Calculated properties

* amorphous Ga-Zn mixed oxide with a molar Ga-to-Zn ratio of 1:2, O atom (of those within 4 Å) whose 1s level changes most at an O vacancy (charge 0): r2SCAN with a full core hole (remark: such values missed their lab check; a learned potential made the glass; some sites include a lasting rearrangement of the glass) 5-site average of the K-edge NEXAFS centroid shift for O bonded to 1 Ga and 3 Zn, with respect to the same atom in the defect-free cell -0.02 eV, per-atom defect-induced shift of the O K-edge centroid, averaged over the 8 O sites coordinated by 4 Zn -0.01 eV
* low-density amorphous InGaZnO₄ (5.24 g/cm³), O atom (of those within 4 Å) whose 1s level changes most at an O vacancy (charge 0): LAK with a full core hole on r2SCAN geometries (remark: such values missed their lab check; a learned potential made the glass; some sites aren't minima in HSE06; some sites include a lasting rearrangement of the glass) 5-site average of the K-edge NEXAFS centroid shift for O bonded to 1 In and 2 Ga, with respect to the same atom in the defect-free cell 0.20 eV, O K-edge XAS centroid shift versus the same atom in the defect-free cell, averaged over 8 sites with 1 In, 1 Ga and 1 Zn neighbours 0.02 eV